Calculated properties

r2SCAN+rVV10 run on amorphous SiO2 with 4.1 OH per nm², reaction O-H* + Hf(NMe2)4 → O-Hf(NMe2)3* + HNMe2 (Hf(NMe2)4 = tetrakis(dimethylamido)hafnium) at a full inhibitor layer of benzotriazole (bound by benzotriazole + OH* → C6H4N3* + H2O; 2.1 per nm²), less one molecule per cell,, 1.45 nm² cell (remark: one patch of a glass that a learned potential made; the reference layer relaxed to a lower form; the slab has a lower form) finished: Bader charge of the reacting Hf atom at the transition state = 2.48 e, Bader charge of the reacting N atom at the transition state = -1.26 e
r2SCAN+rVV10 run on amorphous HfO2 with 6.7 OH/nm², reaction C4H4N* + H2O → pyrrole + OH* at a full inhibitor layer of pyrrole (bound by pyrrole + OH* → C4H4N* + H2O; 3.3 per nm²), surface cell area 1.19 nm² (remark: one patch of a glass that a learned potential made) finished: Bader charge of the reacting Hf atom at the transition state = 2.70 e, Bader charge of the reacting N atom at the transition state = -1.36 e, Bader charge of the reacting O atom at the transition state = -1.29 e, Bader charge of the reacting H atom at the transition state = 0.61 e